Formula; Symmetry; Case; Theory; Result
V7Ru; Im-3m; neutral Ru-on-V antisite (next to 8 V), 32-atom cell; r²SCAN-L; density of states within about 0.4 eV of the Fermi level 1.206 states/eV per atom
Cr3Al4; I4/mmm; -; rMS-RPBEl; "density of states within about 0.4 eV of the Fermi level 0.413 states/eV per atom; spin polarisation near the Fermi level -18.01 %; largest spin moment on one atom 2.103 μB"
NiAs-type aluminum arsenide; -; magnesium substituting for aluminum, substituted fraction x = 1/18; DFT-HSE06; density of states within about 0.4 eV of the Fermi level 0.226 states/eV per atom
Ti5Ge2Si; Fmmm; indium substituting for silicon, substituted fraction x = 1/4; DFT-r2SCAN; density of states within about 0.4 eV of the Fermi level 1.020 states/eV per atom